Simulation summary

1. HIOZr (R-3m, No. 166): r²SCAN+D3(BJ) lattice constant a 3.642 Å, lattice constant c 33.22 Å, density 6.139 g/cm³, mean distance to the nearest neighbour 2.321 Å, shortest distance from H to its first shell of neighbours 2.117 Å, longest distance from H to its first shell of neighbours 2.330 Å
2. Ni2Ge (P63/mmc), -1% biaxial strain in the (0001) plane: MS-PBEl volume 11.3 Å³ per atom
3. BaN2Ti (P4/nmm, No. 129): PBEsol (remark: doubtful) mean electron effective mass 0.22 electron masses
4. In6O12W (R-3, No. 148), -1.2% uniaxial strain along [0001]: r2SCAN lowest optical phonon at the zone centre (negative if imaginary) 92.18 cm⁻¹, mean electronic relative permittivity 4.811, long-wavelength refractive index (mean over directions) 2.193, birefringence (extraordinary less ordinary index) -0.064
5. AsB5N3P (Imm2, No. 44): revTPSS calculated smallest direct gap 0.317 eV
6. Mg2O4Pd (Cmmm, No. 65): HSE06 calculated smallest direct gap 3.405 eV
7. CdCo3O4 (R-3m, No. 166): PBEsol (remark: not the ground state) elastic constant C13 148.1 GPa, elastic constant C33 191.8 GPa, elastic constant C44 30.83 GPa, largest spin moment on one atom 2.527 μB, Poisson's ratio (Hill average) 0.431, longitudinal speed of sound in a polycrystal 5.332 km/s
8. CLu2S (P63/mmc, No. 194), on the lattice of Sc2CS: r2SCAN (remark: doubtful) resistivity at 300 K 46.4 μΩ cm